* Zr3O3N2 in Cmcm: DFT-r2SCAN formation energy -2.90 eV per atom
* Zn2SnGeP4 in I-4: QSGW least direct gap by QSGW 2.29 eV
* Ca5V3O12 in Pnma: DFT-HSE06 calculated least direct gap 0.64 eV
* NdAg6Zn6 in Immm, (0 1 0) surface: RPBE (remark: on the NdAg2Zn2 side of (010), with the saddle 2.27 eV below the gas) barrier to splitting gaseous O2 in RPBE 0.00 eV
* AuScW2O8 in P2/c, (0 1 0) surface: DFT-r2SCAN ionization potential 7.29 eV
* BaBe2N2 in I4/mcm, (0 0 1) surface: DFT-r2SCAN (remark: may be polar) surface energy 1.69 J/m²
* Y4Ga2O in I4/mmm, (0 0 1) surface: DFT-r2SCAN work function 2.95 eV
* CaTe3O8 in C2/c: DFT-r2SCAN depth of the self-trapped hole's level 1.29 eV, hole self-trapping energy 0.414 eV
* RbZnBr3 in P21: a fit to the RPA's screening (on r2SCAN's bands) inverse range of the screening 1.14 Å⁻¹
* RbPaO3 in Pm-3m: DD-r2SCANH with spin-orbit coupling calculated band gap 5.15 eV
* BaSr3Hf4O12 in P4/mmm: DFT-HSE06 density 7.68 g/cm³, energy above competing phases 30 meV/atom
* Lu12Ta3MoO28 in P1: DFT-r2SCAN volume 12.7 Å³ per atom
* BaSr3Ga8(SeO3)16 in P1: DFT-HSE06 formation energy -1.38 eV per atom
* Na2Ba2Mg15 in R-3m, (10-10) surface: r2SCAN+rVV10 surface energy 0.79 J/m²
* Bi3AlS6 in Cmc21: G0W0@r2SCAN (with r2SCAN's spin-orbit coupling added) calculated least direct gap by G0W0 with spin-orbit coupling 1.79 eV, calculated excess of the least direct gap over the band gap by G0W0 with spin-orbit coupling 0.15 eV
* AgGa15Ge4Sb8Te4 in Cm: r2SCAN+rVV10 volume 27.4 Å³ per atom